First-principles data

GaPSe4 (space group P-42c), Sn_Ga defect, 1 in every 4 substituted
functional: DD-RSH-CAM
remark: doubtful
computed widest gap near the Fermi level: 0.940 eV